First-principles data

Ca,Ta co-doped antipolar orthorhombic Pbca ZrO₂ with 6.25% Ca and 12.5% Ta on the cation sites, zero pressure, one Zr₂₆Ta₄Ca₂O₆₄ SQS
functional: DFT-PBEsol
remark: not checked against measurements
pseudocubic lattice parameter, shortest axis: 5.018 angstrom
intermediate pseudo-cubic cell parameter: 5.073 angstrom
longest pseudocubic lattice constant: 5.244 angstrom

GaP, substitutional Mo on the Ga site, total spin moment of 2 μB in the +1 charge state and 1 μB in the 0 charge state
functional: DFT-r2SCAN
remark: such values missed their lab check
luminescence band width at 0 K for capture of an electron by the defect with charge +1: 0.12 eV
emission FWHM at 0 K for hole capture in charge state 0: 0.12 eV